Calculated properties

Formula  Space group  System  Theory  Remark  Result
reaction Al(Me-amd)(C2H5)2* → Al(C2H5)2* + Me-amd* on Al/Cu-terminated η2-CuAl(001) (axes b < c < a)  -  Me-amd: N,N'-dimethylacetamidinate  rev-vdW-DF2  -  Al-N distance in the transition state (breaking bond) 2.91 Å; magnitude of the transition state's imaginary frequency (rigid slab) 77 cm-1; net Bader charge on the adsorbate in the transition state -0.65 e; zero-point correction to the forward barrier 0.01 eV
α-cristobalite SiO2(101) with 4.9 single silanols per nm²  -  band of the Si-O stretch of OH bonded to Si (mixed with the bend of OH bonded to Si; motion of the slab's own bonds; the lower in wavenumber of 2 such; 3 modes per cell) at the reacting site before the step Al-O-H* + HfCl4 → Al-O-HfCl3* + HCl (earlier: AlMe3 monomer binds at O-H and loses Me as CH4, then H2O replaces the grafted group's Me with OH, releasing CH4 (twice)), 1.6 nm² cell  r²SCAN+rVV10  not checked against measurements  infrared intensity (per cell, field normal to the surface) 370 km/mol
hydroxylated (1̄11) surface of monoclinic HfO₂, with 2.3 terminal and 2.3 bridging OH per square nanometre  -  ordered monolayer of the silanetriol C4H12O3Si (O-H* + R-Si(OH)3 → O-Si(OH)2R* + H2O, R = butyl), 2.29 molecules per nm², 1 per cell  rev-vdW-DF2  this kind of calculation missed its lab check; the silanes aren't cross-linked; protons moved, so the layer isn't quite the equation's product; includes a rearrangement of the surface  monolayer thickness (from the uncoated surface's top atom to the molecules', not counting H) 3.2 Å
gaseous Si(OH)2(OEt)2  -  name: diethoxydihydroxysilane  binary-encounter-Bethe (BEB) theory on G0W0 levels//ωB97X-D3(BJ)  not checked against measurements  electron energy at the peak of the ionization cross section 83 eV
rutile titania  P4₂/mnm  Ga incorporated on the Ti sublattice complexed with Al incorporated on the Ti sublattice, charge -1, spin 1/2, about C1 symmetry, nucleus: Ti with 6 O at 1.82 to 2.19 Å, 2.19 Å from the atom with the most spin  HSE  this charge is never the stable one  net p spin on the atom (in its PAW sphere) -0.002 electrons; net d spin on the atom (in its PAW sphere) -0.015 electrons
3C-gallium(III) phosphide  -  Ti incorporated on the Ga sublattice, charge 0, spin 1/2, about D2 symmetry, nucleus: P with 4 Ga at 2.36 Å, 5.95 Å from the atom with the most spin, mean of 4 alike  DD-PBE0 on HSE06 geometries  the isotropic part lacks core polarization  isotropic ³¹P hyperfine coupling a 3.62 MHz; axial ³¹P hyperfine coupling b (A∥ = a + 2b) 0.34 MHz
substitutional As at a Si dangling-bond site back-bonded to three N atoms near the SiO₂/Si₃N₄ interface  -  6.8 Å into the amorphous Si3N4 from interface 1  HSE  one site in one model; this method missed its lab check  isotropic As-75 hyperfine coupling of the atom with the most spin (charge state +1) 2262.7 MHz
clean Al(111)  -  ordered monolayer of the phosphonic acid C8H19O3P (R-PO(OH)2 → RPO3H* + ½ H2, R = octyl), 4.84 molecules per nm², 1 per cell  rev-vdW-DF2  not checked against measurements; a thicker slab binds a little more weakly  reaction energy per molecule (from the uncoated surface and the gas, negative if favourable) -3.02 eV; reaction energy per area (from the uncoated surface and the gas, negative if favourable) -14.6 eV/nm²
interstitial H in amorphous In-Hf-Zn oxide (In:Hf:Zn = 3:1:2)  -  145-atom sample no. 1, Fermi level at the conduction band minimum, against ½H2  HSE06 (relaxed in HSE06)  a learned potential made the glass; not checked against measurements  formation energy at the most stable site (charge +1) -0.75 eV; formation energy at the most stable site (charge -1, counting only the hydride at -1) 0.09 eV; formation energy at the most stable site (charge -1, as a hydroxyl beside two trapped electrons) -0.68 eV
Nb3Al  Pm-3n  free-standing 1.01 nm thick (110) film, 11 atomic layers, both faces Nb-terminated and cut 0.92 Å above the next Al layer  r²SCAN  magnetic here, unlike the bulk, perhaps spuriously; functionals differ widely on its moments; another spin state competes  largest atomic magnetic moment 0.14 μB; lowest atomic magnetic moment (negative if opposed to the largest) 0.00 μB; net sum of the atomic magnetic moments (per 22-atom cell) 1.40 μB
reaction Cu(Cp)* + O* → Cu(cyclo[CCHCHCHCH])* + OH* on Cu(111)  -  -  RPBE//rev-vdW-DF2  -  activation barrier from the separately adsorbed reactants 1.48 eV
zinc-blende aluminum arsenide  -  Ni incorporated on the Al sublattice, neutral, 3 unpaired electrons, 1e20 defects/cm³  PBEsol (partly with r²SCAN force constants) + T-matrix and Boltzmann transport  the same calculation in r2SCAN missed its lab check; leaves out scattering by the defect's spin or reorientation  lattice thermal conductivity at 300 K (free paths limited by boundaries to 20 nm) 6.85 W/(m K); lattice thermal conductivity at 300 K (free paths limited by boundaries to 100 nm) 15.3 W/(m K); lattice thermal conductivity at 300 K (free paths limited by boundaries to 1000 nm) 30.8 W/(m K)
ZB gallium(III) arsenide  -  Os incorporated on the Ga sublattice, in its lowest form at each charge  HSE  the spin is unsure; a charge isn't stable at this strain  transition level above the valence band top at a hydrostatic volume change of +1.5% (0/-1) 1.200 eV; transition level above the valence band top at +2% biaxial strain in the (001) plane in the most favourable orientation (0/-1) 1.002 eV
gaseous TeH(hmds)  -  name: (bis(trimethylsilyl)amido)hydridotellurium  binary-encounter-Bethe (BEB) theory on Hartree-Fock orbitals with an ωB97M-V threshold  not checked against measurements  electron energy at the peak of the ionization cross section 68 eV
the gas-phase dissociative ionization e⁻ + SbCl3(SMe2) → SbCl2(SMe2) + Cl⁺ + 2 e⁻  -  -  B2GP-PLYP-D3(BJ)//ωB97X-D3(BJ)  not checked against measurements  thermochemical threshold energy at 0 K 16.28 eV
amorphous InZnO_x (In/Zn = 2/1)  -  O atom (bonded to 3 In and 1 Zn; 3.15 Å from the defect) at interstitial H (charge +1; as a hydroxyl; nearest metals Zn at 2.4 Å, In at 2.6 Å, In at 2.8 Å, In at 2.8 Å and In at 3.4 Å)  LAK on r²SCAN geometries  such values missed their lab check; a learned potential made the glass; includes a lasting rearrangement of the glass  quadrupole coupling C_Q of ¹⁷O -3.08 MHz
aqueous oxidation of the Si-H bond of Si(OSiH₃)(SiH₃)₂-H (a cluster model of silicon's native oxide) by H₂O₂ with HCl  -  3 further explicit waters, etchant at 1 mol/L, its parts already together, multistep oxidation  ωB97M-V/C-PCM//B3LYP-D4  this method missed its lab check  Gibbs energy of the reactant complex relative to the separated reactants (25 °C) 34.2 kJ/mol; Gibbs energy of the intermediate relative to the separated reactants (adduct, 25 °C) 118.3 kJ/mol; Gibbs energy of the second transition state relative to the separated reactants (H-O forms, Si-H breaks, O-O breaks and H transfer, 25 °C) 121.4 kJ/mol; Gibbs energy of the product complex relative to the separated reactants (25 °C) -424.0 kJ/mol
interstitial H in amorphous In-Ti oxide (In:Ti = 5:1)  -  155-atom sample no. 4  HSE  a learned potential made the glass; not checked against measurements; the RPA puts such levels lower in energy  transition level below conduction band (+1/-1, between each charge's most stable site, counting only the hydride at -1) -0.67 eV; transition level below conduction band (+1/-1, between each charge's most stable site) -0.49 eV
gas-phase protolysis Ir(MeCp)(chd) + HBr → Ir(chd)Br + MeCpH  -  MeCpH: 1-methylcyclopentadiene, chd: 1,3-cyclohexadiene  ωB97M-V//ωB97X-D3(BJ)  -  Eckart tunneling factor at the highest transition state (100 °C) 1; Eckart tunneling factor at the highest transition state (200 °C) 1; Eckart tunneling factor at the highest transition state (300 °C) 1; Eckart tunneling factor at the highest transition state (400 °C) 1
(0001) face of wurtzite-structure ZnO after hydroxylation, carrying 5.6 OH bridges per nm²  -  Si atom (bonded to 4 F, and to O of the surface) of intact adsorbed SiF4, coverage 0.92 per nm²  r²SCAN on r²SCAN+rVV10 geometries  the slab has an unscreened polarization field; a bond of the surface opens  Bader charge of Si (ground state) 3.27 e; Bader charge of Si (with the core hole, counting its charge) 3.52 e; adsorbate's gain of Bader electrons with the core hole (which overstates the charge transfer) 0.32
first transition state in the aqueous oxidation of the Si-Si bond of SiH(SiH3)F-SiH3 (a cluster model of silicon) by H2O2 with HF  -  3 further explicit waters, etchant at 1 mol/L, its parts already together, multistep oxidation; at this point: Si-O forms and H transfer  B3LYP-D4/C-PCM  -  Si-Si distance (bond to the leaving group) 2.352 Å; magnitude of the imaginary frequency 434 cm-1; Si-O distance (forming bond) 2.469 Å; angle between the forming bond and the bond to the leaving group 82 degrees
titanium trialuminide (TiAl₃)  I4/mmm  D022 structure, in shear on (001) along [010], other stresses relaxed  GGA-PBEsol  not checked against measurements  engineering shear strain at the peak stress 22.8 %
amorphous InZnO_x (In/Zn = 1/2)  -  O atom (of a hydroxyl; neighbours Zn at 2.05 Å (which has 5 O), In at 2.17 Å (6 O), Zn at 2.38 Å (5 O); H at 0.966 Å; 0.97 Å from the defect) at interstitial H (charge -1; as a hydroxyl; nearest metals Zn at 2.5 Å, In at 2.8 Å, Zn at 2.9 Å, Zn at 3.1 Å and In at 3.1 Å)  HSE06 on r²SCAN geometries  such values missed their lab check; a learned potential made the glass; it may ionize in a larger cell; metals trap two of the electrons, and in HSE06 such forms are almost never as stable as charge +1  quadrupole coupling C_Q of ¹⁷O -7.24 MHz; field-gradient asymmetry η 0.23
bare GaN(101̄0)  -  band of the skeletal bend at N bonded to two C and two Ga (mixed with the skeletal bend at Ga bonded to four N; the lower in wavenumber of 2 such; one mode per cell) at the reacting site after the step Hf(NMe2)4 → Hf(NMe2)3* + NMe2*, 1.0 nm² cell  GGA-PBEsol  the product may have lower forms  harmonic wavenumber 399 cm-1